Computed values

| formula | symmetry | system | method | remark | result |
|---|---|---|---|---|---|
| HfS2 | P-3m1 | 1T polytype, in tension along [2-1-10], other stresses relaxed | HSE06 on r²SCAN+rVV10 geometries | past the first instability in r2SCAN+rVV10; on a coarse k-mesh that may miss the band edges | band gap (at r2SCAN+rVV10's highest stress) 0.64 eV |
| CHOH adsorbed on Mo(110) with a precoverage of 2.9 (CH3)3CN nm⁻² | - | 1.75 nm² cell | r²SCAN+rVV10//rev-vdW-DF2 | the same calculation in rev-vdW-DF2 missed its lab check on clean surfaces | formation energy (against CH4(g), H2O(g) and H2(g)) 1.24 eV |
| ZrC | Fm-3m | Au impurity, rich limits set by the pure elements or spontaneous vacancies, ignoring other compounds | optB86b-vdW on r²SCAN geometries | not checked against measurements | equilibrium activation energy of diffusion as an interstitial, from its most stable site (Zr-rich) 7.30 eV; equilibrium activation energy of diffusion as an interstitial, from its most stable site (C-rich) 6.12 eV |
| amorphous GaZnO_x (Ga/Zn = 5/1) | - | O atom (neighbours Ga at 1.83 Å (which has 4 O), Ga at 1.89 Å (5 O), Ga at 1.98 Å (5 O)), defect-free, quenched sample 1, rearranged to a lower form, 1 eV broadening, energy scale calibrated to ZnO's measured peak | LAK with a full core hole on r²SCAN geometries | such values missed their lab check; a learned potential made the glass | onset of the O K-edge absorption (where the cross-section reaches 0.25 Mb) 533.04 eV; centroid of the O K-edge absorption (over 528 to 548 eV) 538.90 eV; peak energy of the O K-edge absorption (1st of 2 peaks) 536.6 eV; peak energy of the O K-edge absorption (2nd of 2 peaks) 540.7 eV |
| 3-atom manganese cluster supported on the bare (10-10) surface of wurtzite ZnO | - | lowest form found, unreacted with the surface | DFT (PBEsol) | the same calculation in r2SCAN+rVV10 missed its lab check; rests on an intact structure that is metastable against reacting with the surface | binding energy per atom against free atoms (positive if bound) 2.68 eV |
| Ag_i in a-SiCN:H ([H] = 21 at.%) | - | charge -1, Fermi level at mid-gap, mean over cells' lowest sites | PBEsol on r²SCAN geometries | not checked against measurements; the glass is a bond-switching model; the guest binds to a flaw of the glass in some cells; the glass settled further in some cells | solution energy (against bulk Ag) 1.38 eV; solution energy (against a free Ag atom) -1.71 eV |
| amorphous In-Zn oxide (In:Zn = 1:2) | - | O atom (bonded to 1 In and 3 Zn at 1.97 to 2.21 Å), defect-free, quenched sample 7 | r²SCAN with semicore states | such values missed their lab check; a learned potential made the glass | quadrupole coupling C_Q of ¹⁷O 1.89 MHz |
| gaseous BCpCl2 | - | name: dichloro(cyclopentadienyl)borane | binary-encounter-Bethe (BEB) theory on G0W0 levels//ωB97X-D3(BJ) | this method missed its lab check | peak total electron-impact ionization cross section 20.4 Å² |
| CoH(PF3)4* → CoH(PF3)3* + PF3* step on Si-terminated CoSi2(111) already holding 2.7 N(CH3)2* per nm² | - | 1.49 nm² cell | RPBE//rev-vdW-DF2 | the reactant is unbound in this method, so this means little | activation barrier from the adsorbed reactant 1.81 eV |
| gas-phase dissociation Ga(OH)(Me-amd)2⁺ → Ga(OH)(Me-amd) + Me-amd⁺ (rearranged) | - | Me-amd: N,N'-dimethylacetamidinato | ωB97M-V//ωB97X-D3(BJ) | not checked against measurements | dissociation energy at 0 K 4.88 eV |
| corundum (Al2O3) | - | substitutional Si impurity at the Al site, net spin 0 μB at charge +1 and 1 μB at charge 0 | HSE06 + one-dimensional multiphonon theory | one charge is never the lowest (negative U); from an extrapolated curve; other routes probably dominate; such values missed their lab check badly, and real capture can be far faster | direct multiphonon capture cross-section at 300 K (electron capture at charge +1) 7e-19 cm²; direct multiphonon capture cross-section at 150 K (electron capture at charge +1) 1.2e-21 cm²; direct multiphonon capture cross-section at 450 K (electron capture at charge +1) 2.6e-17 cm²; direct multiphonon capture coefficient at 300 K (electron capture at charge +1) 1.3e-11 cm³/s; activation energy of the capture cross-section near 300 K (electron capture at charge +1) 0.25 eV |
| fluorinated monoclinic HfO2(-111), with 18.3 F per nm² | - | surface O atom (bonded to 2 Hf; 3.5 Å below the adsorbate-free surface's top heavy atom) beside intact adsorbed Si(OEt)4, coverage 0.76 per nm² | HSE06 ΔSCF on r²SCAN+rVV10 geometries | its lab check passed, but had no case like this; the surface is metastable, as it has a lower form; a bond of the surface opens | core-level O 1s binding energy (from the vacuum level of the adsorbate-free surface, calibrated to one measured line) 536.94 eV; core-level O 1s binding-energy shift (relative to the substrate's own line) -1.01 eV |
| orthorhombic Hf0.5Zr0.5O2 sandwiched between two TiN(111) electrodes with 5.6 extra O/nm² | - | added F atom (bonded to 5 Ti at 2.06 to 2.52 Å; 1.6 Å into the electrode from the electrode's outer plane that the polarization points towards) at interstitial F (1.6 Å into the electrode from the electrode's outer plane that the polarization points towards) in a stack | r2SCAN meta-GGA | one small model of the interface; the oxide has a head-to-head domain wall; includes a wider rearrangement of the stack; atoms move off their sites; the defect has rebonded away from its first site | Bader charge of F (ground state) -0.87 e |
| F-43m SiGe host with nitrogen incorporated at 0.926% of the germanium lattice positions (2.2×10²⁰ cm⁻³) | - | ordered alloy, periodic array of neutral dopants, at the undoped r2SCAN lattice, site symmetry 3m, no spin-orbit coupling | r2SCAN meta-GGA | not checked against measurements | share of the conduction band edge on N 1.3 %; spin splitting of the conduction band edge (minority minus majority) -0.045 eV |
| In2O3 (Ia-3) with Mo on 3.12% of the In sites (9.5×10²⁰ cm⁻³) | - | periodic array of neutral dopants, site beside 6 O, at the undoped r2SCAN lattice, site symmetry -3, no spin-orbit coupling | HSE06 on r²SCAN geometries | not checked against measurements | calculated band gap of the undoped host 2.587 eV |
| 3C-SiC | F-43m | substitutional Au impurity at the Si site, 3C polytype, charge +2, spin 1/2, about C3v symmetry, nucleus: Si with 4 C at 1.87 to 1.88 Å, 5.03 Å from the atom with the most spin, mean of 3 alike | r²SCAN on HSE06 geometries | - | net spin on the atom (in its Voronoi cell) 0.011 electrons |